Within HSE06, VTi₃Si₄ (space group Pmmm, No. 47) is found to have a formation energy of -0.5 eV per atom.

Ca2Co2Ge2C (space group C2/m) was studied in PBEsol, where its formation energy equals -0.5 eV per atom.

Within HSE06, SrSe₃ (space group Pc, No. 7) is found to have a formation energy of -1.1 eV per atom.

V₂TiC (space group Cmcm, No. 63) was studied in HSE06, where its formation energy equals -0.5 eV per atom.

Al₂Cd₃ZnBa₂Si₂ (space group C2, No. 5) was studied in mBEEF (remark: doubtful: it includes the strain energy of another functional's geometry), where its formation energy equals -0.3 eV per atom.

RhWTaTi (space group F4̄3m, No. 216) was studied in PBEsol, where its formation energy equals -0.4 eV per atom.

Within PET-OMAD-S (machine-learned potential), IrRbTe₂ (space group P3̄m1, No. 164) is found to have a formation energy of -0.5 eV per atom.

Sn₂Fe (space group Fmmm, No. 69) was studied in LDA (remark: doubtful: it includes the strain energy of another functional's geometry), where its formation energy equals 0.1 eV per atom.

AlInSe₃ (space group Cc, No. 9) was studied in PET-OMat-S (machine-learned potential), where its formation energy equals -0.7 eV per atom.

Within r2SCAN, RhCoScSi₂ (space group I4̄m2, No. 119) is found to have a formation energy of -0.9 eV per atom.

Within N12, GaAl2N2As (space group P21) is found to have a formation energy of -0.6 eV per atom.

IrPt (space group Pm-3m) was studied in vdW-DF2, where its formation energy equals 0.3 eV per atom.

LaPt3P (space group P4mm) was studied in PBEsol, where its formation energy equals -1.1 eV per atom.

ZnGaLa (space group C2/m, No. 12) was studied in r2SCAN, where its formation energy equals -0.6 eV per atom.

Within PBEsol, Al₃CuPtRu (space group Amm2, No. 38) is found to have a formation energy of -0.5 eV per atom.

Within PET-MAD-S 1.6 (machine-learned potential), Cu₂SrBa (space group P4/mmm, No. 123) is found to have a formation energy of 0.1 eV per atom.

Within HSE06, InLaSi (space group Pmmm, No. 47) (remark: doubtful: it includes the strain energy of another functional's geometry) is found to have a formation energy of -0.6 eV per atom.

Zr₂ZnN (space group R3m, No. 160) was studied in rSCAN (remark: doubtful: it includes the strain energy of another functional's geometry), where its formation energy equals -1.1 eV per atom.

CdZn₃RhSc (space group R3m, No. 160) was studied in AM05, where its formation energy equals -0.3 eV per atom.

Hg₄Br₅ClI₂ (space group Fmm2, No. 42) was studied in r2SCAN+D4 (remark: doubtful: it includes the strain energy of another functional's geometry), where its formation energy equals -0.7 eV per atom.

Within r2SCAN, HgAgAsO₄ (space group I4̄, No. 82) (remark: doubtful: two programs disagree under PBEsol) is found to have a formation energy of -0.8 eV per atom.

Within SCAN+rVV10, Ga7AlAs7Sb (space group R3m) (remark: doubtful: it includes the strain energy of another functional's geometry) is found to have a formation energy of -0.3 eV per atom.

Sn₃In₃Ni₂Sr₂ (space group C2, No. 5) was studied in r2SCAN+rVV10, where its formation energy equals -0.5 eV per atom.

NbLaO₄ (space group I4₁/a, No. 88) was studied in r2SCAN+D3(BJ) (remark: doubtful: it includes the strain energy of another functional's geometry), where its formation energy equals -3.4 eV per atom.

Within vdW-DF-cx, In₄NSbAs₂ (space group Pm, No. 6) is found to have a formation energy of 0.0 eV per atom.

Within r2SCAN+rVV10, V₂HgO₆ (space group C2/m, No. 12) is found to have a formation energy of -2.1 eV per atom.

In the lab, PbSiO3 (phase not stated) shows a formation enthalpy of -1147.7 kJ/mol, or -2.379 eV/atom (298 K). PbSiO3 (space group Pm-3m) was studied in optPBE-vdW, where its formation energy equals -2.0 eV per atom.

Within optB86b-vdW, Ru3Sb2 (space group P-3m1) is found to have a formation energy of 0.2 eV per atom.

Within r2SCAN, Pb₂Cd₂AsP₂Sb (space group C2, No. 5) is found to have a formation energy of 0.0 eV per atom.

Within SevenNet-l3i5 (machine-learned potential), Mn₄CP (space group I422, No. 97) is found to have a formation energy of -0.1 eV per atom.

Within LDA, MgK2ZnH4F2 (space group I4/mmm) is found to have a formation energy of -1.3 eV per atom.

NiTi₃Ta₂ (space group R3̄m, No. 166) was studied in r2SCAN, where its formation energy equals -0.1 eV per atom.